Calculated properties

We ran rev-vdW-DF2 with HSE06 band edges on Sn on the As site (Sn_As) in cubic ordered In0.25Al0.75As in P-43m (atomically ordered alloy, each species in equilibrium with its pure elemental phase) (remark: not checked against measurements) and found that its formation energy with Fermi level in mid gap is 1.99 eV and its most stable charge with Fermi level in mid gap is -1 e.
When Sb on Ga's site in Ga3AlP4 in P-43m (an ordered alloy, with the pure elements as reservoirs) is calculated with rev-vdW-DF2 with HSE06 band edges (remark: not checked against measurements), the formation energy with Fermi level in mid gap is 2.83 eV and the most stable charge with Fermi level in mid gap is 1 e.